Q: What does r2SCAN on r2SCAN+rVV10 geometries give for 2H-WS2 (space group P63/mmc) with Fe replacing 4.17% of the W atoms (7.7×10²⁰ cm⁻³) (bulk layered crystal, ordered array of neutral dopants, lattice fixed at undoped r2SCAN+rVV10, site symmetry -6m2, no SOC) (remark: not checked against measurements; another form is close in energy, and other methods may prefer it; the valence band edge is ill-defined)?
A: The average position of the lowest minority-spin Fe d state in the conduction band above E_VBM is 1.30 eV, the Ed,min − EV for the lowest minority-spin Fe d level in the conduction band is 1.03 eV, the upper edge of the lowest minority-spin Fe d band in the conduction band, above the VBM is 1.60 eV, the filling of the lowest minority-spin iron d level in the conduction band is 0.0 % and the Fe site-projected fraction of the lowest minority-channel Fe d-like CB state is 56 %.